First-principles data

When monoclinic molybdenum nickel boride MoNiB (P2$_{1}$/m, #11) is calculated with r2SCAN meta-GGA, the resistivity times mean free path along worst axis is 24.0 ×10⁻¹⁶ Ω m².